Computed values

1. CdMn8Ta3 (P3m1, trigonal): PBEsol mass density 11.94 g cm⁻³, mean nearest-neighbour distance 2.465 Å, lattice parameter a 4.737 Å, lattice constant c 7.834 Å, average Cd-site bond length (16 nearest neighbors) 2.819 Å
2. Lu2In2SeS5 (Cm): HSE06+D3 mass density 5.355 g cm⁻³, mean nearest-neighbour distance 2.513 Å, lattice parameter a 19.84 Å, unit cell dimension b 3.968 Å, lattice constant c 6.873 Å, conventional-cell β 110.2 deg
3. In2B2N3As (R3m): r2SCAN mass density 5.918 g cm⁻³, mean nearest-neighbour distance 1.790 Å, lattice parameter a 3.314 Å, lattice constant c 32.58 Å, avg. 1NN shell distance (In site) 2.118 Å
4. AlTiO3 (R3m, rhombohedral): HSE06 mass density 3.933 g cm⁻³, mean nearest-neighbour distance 1.834 Å, lattice parameter a 5.167 Å, lattice constant c 6.728 Å, average Ti-site bond length (3 nearest neighbors) 1.939 Å
5. CoW2 (Cmcm, orthorhombic): r2SCAN mass density 16.81 g cm⁻³, mean nearest-neighbour distance 2.613 Å, lattice parameter a 3.815 Å, unit cell dimension b 11.74 Å, lattice constant c 3.763 Å, average Co-site bond length (8 nearest neighbors) 2.635 Å
6. VMo4N4 (I4/m, tetragonal): r2SCAN mass density 8.729 g cm⁻³, mean nearest-neighbour distance 2.096 Å, lattice parameter a 6.661 Å, lattice constant c 4.209 Å, average V-site bond length (4 nearest neighbors) 2.078 Å
7. Al8Pt3Pd (Pm-3m, cubic): r2SCAN mass density 7.343 g cm⁻³, mean nearest-neighbour distance 2.553 Å, lattice parameter a 5.899 Å, average Al-site bond length (4 nearest neighbors) 2.554 Å
8. NbMoSi (Pnma): r2SCAN mass density 7.750 g cm⁻³, mean nearest-neighbour distance 2.525 Å, lattice parameter a 6.783 Å, unit cell dimension b 3.398 Å, lattice constant c 8.066 Å, average Nb-site bond length (9 nearest neighbors) 2.820 Å
9. Sn4Ag2Ni (C2/m, monoclinic): r2SCAN mass density 8.281 g cm⁻³, mean nearest-neighbour distance 2.664 Å, lattice parameter a 12.79 Å, unit cell dimension b 4.194 Å, lattice constant c 5.727 Å, conventional-cell β 102.0 deg
10. MoW5N6 (P3m1, trigonal): r2SCAN mass density 13.02 g cm⁻³, mean nearest-neighbour distance 1.989 Å, lattice parameter a 2.906 Å, lattice constant c 19.17 Å, average Mo-site bond length (4 nearest neighbors) 2.033 Å
11. FePTe (P2_1/c, monoclinic): r2SCAN mass density 7.159 g cm⁻³, mean nearest-neighbour distance 2.329 Å, lattice parameter a 6.048 Å, unit cell dimension b 5.938 Å, lattice constant c 6.032 Å, conventional-cell β 113.3 deg
12. B2SbAs (Cm), Cm order with 56% unlike pairs: HSE06 mass density 5.798 g cm⁻³, mean nearest-neighbour distance 2.115 Å, lattice parameter a 13.17 Å, unit cell dimension b 3.519 Å, lattice constant c 8.419 Å, conventional-cell β 105.9 deg